First-principles data

1. gas-phase reaction ReBr2 → ReBr + Br: PBE0-D3(BJ) (remark: a ground state's spin is unsure) bond dissociation enthalpy at 298 K 421.4 kJ/mol, reaction entropy at 298 K and 1 bar 127 J/(mol K)
2. the gas-phase reaction Ga(NH2) → Ga + NH2: PBE0-D3(BJ) (remark: not checked against measurements) bond dissociation enthalpy at 298 K 350.0 kJ/mol, reaction entropy at 298 K and 1 bar 112 J/(mol K)
3. gas-phase reaction PbMe2 → PbMe + Me: CCSD(T)//PBE0-D3(BJ) (remark: spin-orbit coupling is treated only roughly) bond dissociation enthalpy at 298 K 179.1 kJ/mol
4. the gas-phase reaction WCl5(NMe2) → WCl4(NMe2) + Cl: ωB97M(2)//PBE0-D3(BJ) bond dissociation enthalpy at 298 K 223.3 kJ/mol
5. the gas-phase reaction LuH3 → LuH2 + H: ωB97M(2)//PBE0-D3(BJ) (remark: not checked against measurements) bond dissociation enthalpy at 298 K 293.6 kJ/mol
6. gas-phase reaction Hf(SiH3)(NMe2)3 → Hf(SiH3)(NMe2)2 + NMe2: ωB97M-V//PBE0-D3(BJ) (remark: not checked against measurements) bond dissociation enthalpy at 298 K 423.3 kJ/mol, Gibbs energy of reaction at 298 K and 1 bar 359 kJ/mol, Gibbs energy of reaction at 500 K and 1 bar 316 kJ/mol, Gibbs energy of reaction at 700 K and 1 bar 273 kJ/mol
7. gas-phase reaction BBr3(SMe2) → BBr3 + Me2S: CCSD(T)//PBE0-D3(BJ) bond dissociation enthalpy at 298 K 82.0 kJ/mol
8. gas-phase reaction Se(NMe2) → Se + NMe2: r2SCAN-D4//PBE0-D3(BJ) (remark: not checked against measurements) bond dissociation enthalpy at 298 K 238.7 kJ/mol